Simulation summary

[MnCl(OH)(H2O)4]+ in water (octahedral, quintet) was studied in ωB97M-V/SMD//B3LYP-D4 with 12 explicit outer waters, where its total intrinsic atomic orbital charge on the outer waters equals 0.39 e.

aqueous [Ni(CH2N5)(H2O)5]⁺ (octahedral, triplet, ligand bound by 1 ring N; ligand, in any protonation state: 5-aminotetrazolate) was studied in ωB97M-V/SMD//B3LYP-D4 with 12 explicit outer waters, where its total intrinsic atomic orbital charge on the outer waters equals 0.20 e.

[GeF4(OH)2]²⁻ in aqueous solution (octahedral, singlet) was studied in ωB97M-V/SMD//B3LYP-D4 with 12 explicit outer waters, where its total intrinsic atomic orbital charge on the outer waters equals -0.45 e.

the [MoO2(H2PO4)2(H2O)2] species in an aqueous medium (octahedral, singlet, ligand bound by 2 phosphoryl O, protonated at phosphoryl O ×4; ligand, in any protonation state: phosphate) was studied in ωB97M-V/SMD//B3LYP-D4 with 12 explicit outer waters, where its total intrinsic atomic orbital charge on the outer waters equals 0.38 e.

the [Cr(HO2)2(OH)(H2O)3] species in an aqueous medium (octahedral, quartet, ligand bound by 2 O, protonated at O ×2; ligand, in any protonation state: peroxide) was studied in ωB97M-V/SMD//B3LYP-D4 with 12 explicit outer waters, where its total intrinsic atomic orbital charge on the outer waters equals 0.06 e.

Within ωB97M-V/SMD//B3LYP-D4 with 12 explicit outer waters, aqueous [La(C5H7O2)(H2O)7]²⁺ (tricapped trigonal prismatic, singlet, ligand bound by 2 carbonyl O; ligand, in any protonation state: acetylacetonate) is found to have a total intrinsic atomic orbital charge on the outer waters of 0.27 e.

[NiCl4(H2O)2]²⁻ in aqueous solution (octahedral, triplet) was studied in ωB97M-V/SMD//B3LYP-D4 with 12 explicit outer waters (remark: a species may have a lower form), where its total intrinsic atomic orbital charge on the outer waters equals -0.43 e.

Within ωB97M-V/SMD//B3LYP-D4 with 12 explicit outer waters, [PdCl(H2O)3]+ in water (square planar, singlet) is found to have a total intrinsic atomic orbital charge on the outer waters of 0.44 e.

the [ReO3F(OH)]⁻ anion in water (trigonal bipyramidal, singlet) was studied in ωB97M-V/SMD//B3LYP-D4 with 12 explicit outer waters, where its total intrinsic atomic orbital charge on the outer waters equals -0.14 e.

Within ωB97M-V/SMD//B3LYP-D4 with 12 explicit outer waters, aqueous [PtCl(H2O)3]⁺ (square planar, singlet) is found to have a total intrinsic atomic orbital charge on the outer waters of 0.51 e.

the [Zr(C2H4NO2)(OH)3(H2O)] species in an aqueous medium (octahedral, singlet, ligand bound by 1 amine N and 1 carboxyl O; ligand, in any protonation state: glycinate) was studied in ωB97M-V/SMD//B3LYP-D4 with 12 explicit outer waters, where its total intrinsic atomic orbital charge on the outer waters equals -0.10 e.

Fe(C2H9N2)(OH)(H2O)4³⁺ (aq) (octahedral, sextet, ligand bound by 1 amine N, protonated at amine N; ligand, in any protonation state: ethylenediamine) was studied in ωB97M-V/SMD//B3LYP-D4 with 12 explicit outer waters, where its total intrinsic atomic orbital charge on the outer waters equals 0.64 e.

the [ZnCl2(H2O)2] species in an aqueous medium (tetrahedral, singlet) was studied in ωB97M-V/SMD//B3LYP-D4 with 12 explicit outer waters, where its total intrinsic atomic orbital charge on the outer waters equals 0.18 e.

Within ωB97M-V/SMD//B3LYP-D4 with 12 explicit outer waters, aqueous [Si(C2O4)(OH)4]²⁻ (octahedral, singlet, ligand bound by 2 carboxyl O; ligand, in any protonation state: oxalate) is found to have a total intrinsic atomic orbital charge on the outer waters of -0.56 e.

Within ωB97M-V/SMD//B3LYP-D4 with 12 explicit outer waters, Ce(H3SiO4)(H2O)7³⁺ (aq) (square antiprismatic, singlet, ligand bound by 1 O, protonated at O ×3; ligand, in any protonation state: silicate) is found to have a total intrinsic atomic orbital charge on the outer waters of 0.80 e.

Within ωB97M-V/SMD//B3LYP-D4 with 12 explicit outer waters, [CoCl(OH)(H2O)4]+ in water (octahedral, singlet) (remark: a species may have a lower form) is found to have a total intrinsic atomic orbital charge on the outer waters of 0.41 e.

[Y(HPO4)(H2O)7]+ in water (dodecahedral, singlet, ligand bound by 1 phosphoryl O, protonated at phosphoryl O; ligand, in any protonation state: phosphate) was studied in ωB97M-V/SMD//B3LYP-D4 with 12 explicit outer waters, where its total intrinsic atomic orbital charge on the outer waters equals 0.15 e.

the [Ta(C2H6O7P2)(OH)3(H2O)] species in an aqueous medium (octahedral, singlet, ligand bound by 2 phosphoryl O, protonated at alcohol O and phosphoryl O ×2; ligand, in any protonation state: 1-hydroxyethane-1,1-diphosphonate) was studied in ωB97M-V/SMD//B3LYP-D4 with 12 explicit outer waters, where its total intrinsic atomic orbital charge on the outer waters equals 0.45 e.

[Co(C4H5O6)(H2O)4]+ in water (octahedral, quartet, ligand bound by 1 alcohol OH and 1 carboxyl O, protonated at alcohol O, carboxyl O and coordinated alcohol O; ligand, in any protonation state: L-tartrate) was studied in ωB97M-V/SMD//B3LYP-D4 with 12 explicit outer waters, where its total intrinsic atomic orbital charge on the outer waters equals 0.39 e.

Within ωB97M-V/SMD//B3LYP-D4 with 12 explicit outer waters, [Cu(C2H3N3)2(H2O)]+ in water (T-shaped, singlet, ligand bound by 2 ring N, protonated at ring N ×2; ligand, in any protonation state: 1,2,4-triazole) is found to have a total intrinsic atomic orbital charge on the outer waters of 0.11 e.

Within ωB97M-V/SMD//B3LYP-D4 with 12 explicit outer waters, the [Ni(C3H2O4)(OH)(H2O)3]⁻ anion in water (octahedral, triplet, ligand bound by 2 carboxyl O; ligand, in any protonation state: malonate) is found to have a total intrinsic atomic orbital charge on the outer waters of -0.30 e.

Within ωB97M-V/SMD//B3LYP-D4 with 12 explicit outer waters, the [Fe(C6H5O7)(OH)(H2O)2]⁻ anion in water (octahedral, sextet, ligand bound by 1 alcohol O and 2 carboxyl O, protonated at carboxyl O; ligand, in any protonation state: citrate) is found to have a total intrinsic atomic orbital charge on the outer waters of -0.17 e.

Within ωB97M-V/SMD//B3LYP-D4 with 12 explicit outer waters, aqueous [Sn(NH2OH)(OH)4(H2O)] (octahedral, singlet, ligand bound by 1 amine N, protonated at O on N; ligand, in any protonation state: hydroxylamine) is found to have a total intrinsic atomic orbital charge on the outer waters of -0.12 e.

[Cu(SO4)2(H2O)4]²⁻ in aqueous solution (octahedral, doublet, ligand bound by 2 sulfuryl O; ligand, in any protonation state: sulfate) was studied in ωB97M-V/SMD//B3LYP-D4 with 12 explicit outer waters, where its total intrinsic atomic orbital charge on the outer waters equals -0.22 e.

Within ωB97M-V/SMD//B3LYP-D4 with 12 explicit outer waters, the [Ru(C2H5O7P2)(H2O)4] species in an aqueous medium (octahedral, doublet, ligand bound by 2 phosphoryl O, protonated at alcohol O and phosphoryl O; ligand, in any protonation state: 1-hydroxyethane-1,1-diphosphonate) is found to have a total intrinsic atomic orbital charge on the outer waters of 0.26 e.

the [PdCl3(H2O)]⁻ anion in water (square planar, singlet) was studied in ωB97M-V/SMD//B3LYP-D4 with 12 explicit outer waters, where its total intrinsic atomic orbital charge on the outer waters equals -0.07 e.

Within ωB97M-V/SMD//B3LYP-D4 with 12 explicit outer waters, the [Ti(C6H5O7)(OH)2(H2O)]⁻ anion in water (octahedral, singlet, ligand bound by 1 alcohol O and 2 carboxyl O, protonated at carboxyl O; ligand, in any protonation state: citrate) is found to have a total intrinsic atomic orbital charge on the outer waters of -0.17 e.

Within ωB97M-V/SMD//B3LYP-D4 with 12 explicit outer waters, the [TaCl6]⁻ anion in water (octahedral, singlet) is found to have a total intrinsic atomic orbital charge on the outer waters of -0.08 e.

aqueous [Ge(C2H4NO2)2(OH)2] (octahedral, singlet, ligand bound by 2 amine N and 2 carboxyl O; ligand, in any protonation state: glycinate) was studied in ωB97M-V/SMD//B3LYP-D4 with 12 explicit outer waters, where its total intrinsic atomic orbital charge on the outer waters equals -0.10 e.

Within ωB97M-V/SMD//B3LYP-D4 with 12 explicit outer waters, aqueous [Cr(C2H3N3)(OH)(H2O)4]²⁺ (octahedral, quartet, ligand bound by 1 ring N, protonated at ring N; ligand, in any protonation state: 1,2,4-triazole) is found to have a total intrinsic atomic orbital charge on the outer waters of 0.48 e.

the [In(C5H10NO2S)(H2O)4]²⁺ complex in water (pentagonal bipyramidal, singlet, ligand bound by 1 amine N, 1 carboxyl O and 1 thioether S; ligand, in any protonation state: L-methioninate) was studied in ωB97M-V/SMD//B3LYP-D4 with 12 explicit outer waters, where its total intrinsic atomic orbital charge on the outer waters equals 0.54 e.

Within ωB97M-V/SMD//B3LYP-D4 with 12 explicit outer waters, [TaOF5]²⁻ in aqueous solution (octahedral, singlet) is found to have a total intrinsic atomic orbital charge on the outer waters of -0.36 e.